With AMSET (r²SCAN's bands fitted to HSE06's, with spin-orbit coupling), we obtain for CaO (P63/mmc) (temperature: 300, bands: hse06, carriers: holes, doping: 19) a hole mobility at 300 K (AMSET) of 16 cm²/Vs, a hole mobility μh at 300 K along the second-highest-mobility axis (AMSET) of 11 cm²/Vs, a POP share of the total hole scattering rate at 300 K (pure crystal) of 98 %, a hole POP scattering rate at 300 K (undoped crystal) of 81.8 per ps, a hole mobility at p = 10¹⁹ cm⁻³ and 300 K (AMSET) of 18 cm²/Vs and a hole conductivity σp from AMSET (10¹⁹ holes/cm³, 300 K) of 29 S/cm. With AMSET (r²SCAN's bands fitted to HSE06's, with spin-orbit coupling), we obtain for KY₂CuS₄ (Cmcm, no. 63) (temperature: 300, bands: hse06, carriers: holes, doping: 19) a hole mobility at 300 K (AMSET) of 17 cm²/Vs, a hole mobility μh at 300 K along the second-highest-mobility axis (AMSET) of 10 cm²/Vs, a POP share of the total hole scattering rate at 300 K (pure crystal) of 99 %, a hole POP scattering rate at 300 K (undoped crystal) of 122.1 per ps, a hole mobility at p = 10¹⁹ cm⁻³ and 300 K (AMSET) of 23 cm²/Vs and a hole conductivity σp from AMSET (10¹⁹ holes/cm³, 300 K) of 36 S/cm. Calculations on K₂TiWN₄ (I-4, no. 82) (temperature: 300, bands: hse06, carriers: holes, doping: 19) with AMSET (r²SCAN's bands fitted to HSE06's, with spin-orbit coupling) yield a hole mobility at 300 K (AMSET) of 26 cm²/Vs, a hole mobility μh at 300 K along the second-highest-mobility axis (AMSET) of 29 cm²/Vs, a POP share of the total hole scattering rate at 300 K (pure crystal) of 90 %, a hole POP scattering rate at 300 K (undoped crystal) of 60.9 per ps, a hole mobility at p = 10¹⁹ cm⁻³ and 300 K (AMSET) of 25 cm²/Vs and a hole conductivity σp from AMSET (10¹⁹ holes/cm³, 300 K) of 40 S/cm. Calculations on KNbN₂ (Pna2₁, no. 33) with AMSET (r²SCAN's bands fitted to HSE06's, with spin-orbit coupling) yield a hole mobility at 300 K (AMSET) of 44 cm²/Vs, a peak thermoelectric power factor (PF) for holes calculated with AMSET at 300 K of 4.5 μW/(cm K²), a Seebeck coefficient calculated with AMSET at 300 K and a hole concentration of 10¹⁹ cm⁻³ of 258 uV/K, a hole conductivity σp from AMSET (10¹⁹ holes/cm³, 300 K) of 48 S/cm, a ZT_max (p-type, T = 300 K, κph assumed) of 0.12 and a hole mobility μh at 300 K along the second-highest-mobility axis (AMSET) of 35 cm²/Vs.